DFT results

Sr2Mo2CP2 (space group C2/m, No. 12) ((100) in-plane biaxial strain of +2%, no out-of-plane cell relaxation) was studied in MACE-MPA-0 (machine-learned potential), where its energy relative to the unstrained cell equals 7.303 meV/atom and its mean in-plane stress, positive in tension equals 2.693 GPa.
Within MS0, Pd2Al3 (space group P63/mmc) is found to have a density of states within about 0.2 eV of the Fermi level of 0.401 states/eV per atom.
Co3CuO (space group Pm-3m, No. 221) was studied in LDA, where its magnetic moment equals 0.7 μB per atom.
Within r2SCAN, Ti2FeIr2PdZnGa (space group I212121, No. 24) is found to have a magnetic moment of 0.1 μB per atom.